Task: estimate the PBEsol result for a triangular 10-atom Ir island on the (111) surface of Ir (Fm-3m) (unreconstructed, one layer high on the crystal's own sites, 6×6 cell, bounded by B steps (triangular microfacets)).
Answer: energy lowering due to structural relaxation 1.70 eV, avg. in-island bond length ⟨d⟩ 2.604 Å and average elevation Δz above the pristine terrace 2.13 Å